Computed values

According to HSE06, the arsenic-chlorine pair (As(Si)–Cl(C)) in 4H-carborundum (charge-state-specific ground-state geometry) (remark: not checked against measurements) has a relaxation volume in charge state 0 of 16.7 Å3, a formation energy sensitivity to equibiaxial tensile strain in the (001) plane for the defect with charge 0, ∂E_form/∂ε of -422 meV/%, a minimum ∂E_form/∂ε over orientations, uniaxial tension along [100] with lateral relaxation, charge state 0 of -184 meV/% and a maximum ∂E_form/∂ε over orientations, uniaxial tension along [100] with lateral relaxation, charge state 0 of -134 meV/%. At the DD-r2SCAN level, the barium-niobium pair (Ba(Hf)–Nb(Hf)) in monoclinic hafnium dioxide (charge-state-specific ground-state geometry) (remark: not checked against measurements) shows an Ω_rel for q = -2 with E_F at the valence-band maximum of 18.1 Å3 and a relaxation volume at charge -2, Fermi level at the bottom of the conduction band of 15.6 Å3. According to HSE06, the germanium-lithium pair (Ge(Al)–Li(Al)) in aluminium nitride (AlN) (charge-state-specific ground-state geometry) (remark: not checked against measurements) has a relaxation volume in charge state 0 of 3.6 Å3, a formation energy sensitivity to equibiaxial tensile strain in the (001) plane for the defect with charge 0, ∂E_form/∂ε of -108 meV/%, a minimum ∂E_form/∂ε over orientations, uniaxial tension along [100] with lateral relaxation, charge state 0 of -40 meV/% and a maximum ∂E_form/∂ε over orientations, uniaxial tension along [100] with lateral relaxation, charge state 0 of -38 meV/%. According to HSE06, Hf on Si's site next to Zr on Si's site in α-quartz SiO2 (P3221) (in its lowest form at each charge) (remark: depends on the cell's size; not checked against measurements) has an Ω_rel for q = +1 with E_F at the valence-band maximum of 19.4 Å3 and a relaxation volume at charge +1, Fermi level at the bottom of the conduction band of 36.3 Å3.